Simulation summary

With DFT (r2SCAN), we obtain for Ag [Fm-3m] (in shear on (111) along [1-10], other stresses relaxed) a minimum Ag–Ag distance at maximum stress among atoms that are neighbors in the unstrained crystal of 2.83 Å and a longest Ag–Ag bond length at peak stress (bonds as defined in the unstrained crystal) of 3.08 Å.